Simulation summary

Task: estimate the r²SCAN result for Ba4 Ga2 H2 Li2 P4 S2 Sr1 [Imm2, no. 44].
Answer: modulus of rigidity 21 GPa and tensile modulus 55 GPa

Q: What does r2SCAN's bands fitted to HSE06's (with spin-orbit coupling) give for cubic GaSb (temperature: 600, bands: hse06, carriers: electrons, doping: 19)?
A: The electronic band gap used (HSE06 hybrid functional, spin-orbit effects included) is 0.76 eV.

Task: estimate the r2SCAN+U result for Fe1 K1 O4 Pt1 [Pmmn, no. 59].
Answer: formation energy -1.39 eV atom⁻¹

Q: What does r2SCAN, with independent particles give for In1 Ru4 Sc3 [Im-3m, no. 229]?
A: The imaginary part of the film's refractive index at 365 nm is 2.62 and the film refractive index at 365 nm is 3.48.

Task: estimate the r2SCAN+rVV10 result for In1 Se3 Si1 [R-3, no. 148].
Answer: volumetric mass density 5.05 g/cm³, ΔE vs. competing phases -53 meV per atom and E_coh 3.73 eV atom⁻¹

Task: estimate the r2SCAN+rVV10 result for In4Se2S3 [C2/m].
Answer: modulus of rigidity 28 GPa and tensile modulus 72 GPa

Q: What does r²SCAN give for a (111)-oriented F2 Zn1 surface [Pbcn, no. 60]?
A: The γ_surf is 0.63 J/m2.

Q: What does PBEsol give for Ge3 Hf5 Os1 [P63/mcm, no. 193]?
A: The total magnetic moment per atom is 0.00 μB/atom.

Task: estimate the r²SCAN result for a (331)-oriented Be1 Ir8 Pt8 Si7 surface [F-43m, no. 216].
Answer: γ_surf 2.22 J/m2

Q: What does r2SCAN+U give for Ir1 O4 V1 [C2/m, no. 12]?
A: The atomic volume is 12.4 Å³/atom.

Task: estimate the r²SCAN result for B2 C4 Y1 [Cmmm, no. 65].
Answer: total magnetic moment per atom 0.00 μB/atom

Q: What does r²SCAN give for Ge2 S1 Se1 [Pmc21, no. 26] (temperature: 600, carriers: holes, doping: 19)?
A: The AMSET hole mobility along the second-best axis at 600 K is 10 cm² V⁻¹ s⁻¹, the POP share of the total hole scattering rate at 600 K (pure crystal) is 84 %, the polar optical phonon scattering rate of holes in the pure crystal at 600 K is 150.9 per ps, the hole mobility at p = 10¹⁹ cm⁻³ and 600 K (AMSET) is 9 cm² V⁻¹ s⁻¹, the electrical conductivity σ computed with AMSET for 10¹⁹ cm⁻³ hole doping at 600 K is 14 S/cm and the maximum p-type power factor along the best axis at 600 K from AMSET is 23.2 μW/(cm K²).

Q: What does r2SCAN+U give for Au3 Cr7 O12 [P63/mcm, no. 193]?
A: The bandgap calculated with spin–orbit coupling (SOC) is 1.51 eV.

Task: estimate the r2SCAN+U result for Ba3 Cu26 O16 [R32, no. 155].
Answer: modulus of rigidity 6 GPa and tensile modulus 16 GPa

Task: estimate the r²SCAN result for Er2 Ga1 Hg3 [P3m1, no. 156].
Answer: r2SCAN electron-phonon resistivity at 300 K in the lowest-resistivity direction 68.80 μΩ-cm, ratio of the largest to the smallest principal resistivity calculated with r2SCAN 1.05, ρph(77 K) from Ziman's formula with r2SCAN 16.05 μΩ-cm, temperature coefficient of the phonon-limited resistivity at 300 K in r2SCAN 0.339 % per K, electron mean free time in the Drude model at 300 K 7.7 fs and plasma energy ħω_p (r2SCAN) 3.02 eV

Q: What does r²SCAN give for Ti3Ni20B6 [Fm-3m]?
A: The formation energy is -0.43 eV atom⁻¹.

Task: estimate the r2SCAN+rVV10 result for Ag1 Sb3 [R-3m, no. 166].
Answer: bulk modulus K 70 GPa

Task: estimate the PBEsol result for Co1 Ni5 S4 [C2, no. 5].
Answer: volumetric mass density 6.27 g/cm³, ΔE vs. competing phases 25 meV per atom and total DOS at the Fermi energy 0.47 per eV per atom

Q: What does r2SCAN, at 300 K with vibrations give for C1 Co1 Y1 [P42/mmc, no. 131]?
A: The V(300 K) from r2SCAN with phonon contributions is 15.42 Å³/atom.

Q: What does r2SCAN+rVV10 give for a (111)-oriented Bi1 O2 surface [C2/c, no. 15] (remark: may be polar)?
A: The γ_surf is 1.11 J/m2.

Task: estimate the r2SCAN, without spin-orbit coupling, over all directions result for Sr2MgTeO6 [R-3m].
Answer: me* 0.51 mₑ

Q: What does r²SCAN give for Sc5Hf3N8 [R-3m]?
A: The atomic volume is 11.4 Å³/atom.

Q: What does r2SCAN+U give for O5 Ta1 W1 [C2/c, no. 15]?
A: The modulus of rigidity is 106 GPa and the tensile modulus is 275 GPa.

Q: What does r²SCAN give for Al1 B1 P2 [I-42d, no. 122]?
A: The modulus of rigidity is 85 GPa and the tensile modulus is 206 GPa.

Task: estimate the r²SCAN result for Rb2Ga2O(AsO4)2 [P-1].
Answer: atomic volume 16.7 Å³/atom

Task: estimate the r2SCAN+rVV10 result for As1 Be1 Ga1 Te1 [Pmn21, no. 31].
Answer: bulk modulus K 39 GPa

Q: What does G0W0@r2SCAN give for Au5 Sb2 [R-3m, no. 166] (start: r²SCAN)?
A: The τe at 2 eV (G₀W₀) is 9.0 fs, the inelastic mean free path of electrons at 2 eV from one-shot GW is 9.8 nm, the inelastic lifetime τ of 2 eV holes in the G0W0 approximation is 14.8 fs, the G0W0 hole inelastic mean free path at 2 eV is 8.9 nm and the inelastic mean free path of electrons at 5 eV from one-shot GW is 3.0 nm.

Q: What does r2SCAN0 give for B2 O4 Sr1 [Pccn, no. 56]?
A: The total magnetic moment per atom is 0.00 μB/atom.

Q: What does r2SCAN+rVV10 give for CdZn3Sb2Te3 [P2221]?
A: The atomic volume is 31.1 Å³/atom.

Task: estimate the r²SCAN result for the (401) surface of AlCrP2O2N4 [Cm].
Answer: γ_surf 1.76 J/m2

Task: estimate the PBEsol+U result for Cr2 O7 P2 [C2/c, no. 15].
Answer: clamped-ion dielectric permittivity ε(∞) 3.22, lowest optic-mode frequency ω_opt,min 89 cm⁻¹, highest zone-centre phonon wavenumber with the longitudinal-optical (LO) correction 1264 cm⁻¹ and 1/ε∞ − 1/ε_0 0.158

Task: estimate the r²SCAN result for the (301) surface of InGa2SnO6 [Pnnm] (remark: perhaps lowered by a distortion).
Answer: γ_surf 0.39 J/m2